Calculated properties

Formula; Space group; Case; Method; Lattice thermal conductivity along c at 150 K by the Boltzmann equation in HSE06 [W/(m K)]
LaBO3; Pnma; temperature: 150; hybrid DFT (HSE06); 6.81